Q: What does HSE06 on r2SCAN geometries give for an H atom (neighbours Ga at 1.65 Å (which has 3 O), Ga at 1.80 Å (4 O); nearest O at 2.61 and 2.64 Å) at an O vacancy holding one H (charge -1; as H on metal; the missing O was bonded to 1 In and 2 Ga; nearest metals Ga at 1.9 Å, Ga at 1.9 Å, Zn at 3.0 Å, Ga at 3.1 Å and Ga at 3.2 Å) in amorphous InGaZnO_x (In/Ga/Zn molar ratio 1/2/1) (remark: such values missed their lab check, which had only other elements; a learned potential made the glass; it may ionize in a larger cell; metals trap two of the electrons, and in HSE06 such forms are almost never as stable as charge +1; includes a lasting rearrangement of the glass)?
A: The C_Q(²H) is 0.078 MHz and the EFG asymmetry parameter η is 0.30.